Computed values

When the calcium nickel germanide CaNiGe (#129) is calculated with r²SCAN, the stiffness coefficient c11 is 139 GPa, the stiffness coefficient c12 is 26.4 GPa, the stiffness coefficient c13 is 44.8 GPa, the stiffness coefficient c33 is 91.9 GPa, the stiffness coefficient c44 is 35.2 GPa and the stiffness coefficient c66 is 39.1 GPa. When Mn2Rh3Ge (P-3m1) is calculated with r²SCAN, the stiffness coefficient c11 is 332 GPa, the stiffness coefficient c12 is 136 GPa, the stiffness coefficient c13 is 120 GPa, the stiffness coefficient c33 is 343 GPa, the stiffness coefficient c44 is 89.4 GPa and the stiffness coefficient c14 is -13.6 GPa. We ran r2SCAN+rVV10 on MgGaAlSe4 (I-4) and found that its stiffness coefficient c11 is 57.2 GPa, its stiffness coefficient c12 is 25.4 GPa, its stiffness coefficient c13 is 35.0 GPa, its stiffness coefficient c33 is 57.6 GPa, its stiffness coefficient c44 is 33.3 GPa and its stiffness coefficient c66 is 26.6 GPa. We ran r2SCAN+U on Fe3B7O13I (R3c) and found that its stiffness coefficient c11 is 278 GPa, its stiffness coefficient c12 is 88.5 GPa, its stiffness coefficient c13 is 91.8 GPa, its stiffness coefficient c33 is 253 GPa, its stiffness coefficient c44 is 87.2 GPa and its stiffness coefficient c14 is -10.6 GPa. When intermetallic Ba₃Mg₂Zn₄ (#12) is calculated with r²SCAN, the stiffness coefficient c11 is 31.1 GPa, the stiffness coefficient c12 is 27.3 GPa, the stiffness coefficient c13 is 15.1 GPa, the stiffness coefficient c22 is 36.6 GPa, the stiffness coefficient c23 is 23.8 GPa and the stiffness coefficient c33 is 35.9 GPa. When Cs₂GeTe₄ (#62) is calculated with r2SCAN+rVV10, the stiffness coefficient c44 is 8.0 GPa, the stiffness coefficient c55 is 9.5 GPa and the stiffness coefficient c66 is 11.2 GPa. When GaO (gallium monoxide) (#44) is calculated with r²SCAN, the stiffness coefficient c44 is 38.5 GPa, the stiffness coefficient c55 is 62.9 GPa and the stiffness coefficient c66 is 29.0 GPa. We ran r²SCAN on intermetallic HfNi₄Al (#216) and found that its stiffness coefficient c11 is 277 GPa, its stiffness coefficient c12 is 156 GPa and its stiffness coefficient c44 is 97.8 GPa. We ran r²SCAN on PbB₄O₇ (lead tetraborate) (#31) and found that its stiffness coefficient c11 is 301 GPa, its stiffness coefficient c12 is 81.4 GPa, its stiffness coefficient c13 is 68.8 GPa, its stiffness coefficient c22 is 342 GPa, its stiffness coefficient c23 is 62.3 GPa and its stiffness coefficient c33 is 365 GPa. We ran r²SCAN on intermetallic Zr₆MoZn (#139) and found that its stiffness coefficient c11 is 164 GPa, its stiffness coefficient c12 is 77.8 GPa, its stiffness coefficient c13 is 84.3 GPa, its stiffness coefficient c33 is 146 GPa, its stiffness coefficient c44 is 56.4 GPa and its stiffness coefficient c66 is 45.6 GPa. When Y₃SbO₇ (#2) is calculated with r²SCAN, the stiffness coefficient c45 is 8.4 GPa, the stiffness coefficient c46 is -0.6 GPa and the stiffness coefficient c56 is 5.6 GPa. We ran r2SCAN+rVV10 on the bismuth antimonide Bi₃Sb₂ (#8) and found that its stiffness coefficient c44 is 20.7 GPa, its stiffness coefficient c55 is 20.9 GPa, its stiffness coefficient c66 is 30.6 GPa, its stiffness coefficient c15 is 13.6 GPa, its stiffness coefficient c25 is -13.5 GPa and its stiffness coefficient c35 is 0.2 GPa. We ran r²SCAN on CoRhGe2 (Pmc21) and found that its stiffness coefficient c11 is 185 GPa, its stiffness coefficient c12 is 114 GPa, its stiffness coefficient c13 is 120 GPa, its stiffness coefficient c22 is 265 GPa, its stiffness coefficient c23 is 129 GPa and its stiffness coefficient c33 is 297 GPa. We ran r2SCAN+rVV10 on C₈H₁₀K₂O₁₀ (#14) and found that its stiffness coefficient c44 is 29.4 GPa, its stiffness coefficient c55 is 11.1 GPa, its stiffness coefficient c66 is 11.3 GPa, its stiffness coefficient c15 is -0.4 GPa, its stiffness coefficient c25 is 2.7 GPa and its stiffness coefficient c35 is 6.5 GPa. We ran r2SCAN+rVV10 on C30H28N2NiS4 (P-1) and found that its stiffness coefficient c45 is 0.8 GPa, its stiffness coefficient c46 is 0.3 GPa and its stiffness coefficient c56 is 2.5 GPa. When intermetallic Ba₃Sr₂Ag₂ (#12) is calculated with r²SCAN, the stiffness coefficient c46 is -0.2 GPa. When the magnesium platinum antimonide MgPt₅Sb (#123) is calculated with r²SCAN, the stiffness coefficient c11 is 262 GPa, the stiffness coefficient c12 is 155 GPa, the stiffness coefficient c13 is 152 GPa, the stiffness coefficient c33 is 261 GPa, the stiffness coefficient c44 is 83.6 GPa and the stiffness coefficient c66 is 105 GPa. When Pr₄B₄O₁₁F₂ (#15) is calculated with r²SCAN, the stiffness coefficient c11 is 254 GPa, the stiffness coefficient c12 is 92.9 GPa, the stiffness coefficient c13 is 83.4 GPa, the stiffness coefficient c22 is 252 GPa, the stiffness coefficient c23 is 116 GPa and the stiffness coefficient c33 is 253 GPa. We ran r²SCAN on VSb (vanadium antimonide) (#62) and found that its stiffness coefficient c44 is 47.5 GPa, its stiffness coefficient c55 is 94.8 GPa and its stiffness coefficient c66 is 97.0 GPa. We ran r2SCAN+U on the calcium vanadium oxide CaV₄O₁₀ (#25) and found that its stiffness coefficient c44 is 21.0 GPa, its stiffness coefficient c55 is 31.8 GPa and its stiffness coefficient c66 is 63.7 GPa. When the cobalt manganese ruthenium nitride CoMn₂RuN₄ (#1) is calculated with r²SCAN, the stiffness coefficient c24 is 3.5 GPa, the stiffness coefficient c25 is 14.0 GPa, the stiffness coefficient c26 is -4.4 GPa, the stiffness coefficient c34 is -5.3 GPa, the stiffness coefficient c35 is -4.4 GPa and the stiffness coefficient c36 is 3.4 GPa. We ran r²SCAN on intermetallic LaSc₂Mg (#71) and found that its stiffness coefficient c11 is 71.1 GPa, its stiffness coefficient c12 is 28.0 GPa, its stiffness coefficient c13 is 31.4 GPa, its stiffness coefficient c22 is 105 GPa, its stiffness coefficient c23 is -2.9 GPa and its stiffness coefficient c33 is 76.6 GPa. When HfGe2O6 (C2/c) is calculated with r²SCAN, the stiffness coefficient c11 is 146 GPa, the stiffness coefficient c12 is 73.1 GPa, the stiffness coefficient c13 is 42.6 GPa, the stiffness coefficient c22 is 160 GPa, the stiffness coefficient c23 is 57.8 GPa and the stiffness coefficient c33 is 162 GPa. We ran r2SCAN+rVV10 on C₁₂H₁₂F₆N₄Si (#2) and found that its stiffness coefficient c45 is 11.2 GPa, its stiffness coefficient c46 is -6.3 GPa and its stiffness coefficient c56 is -11.9 GPa.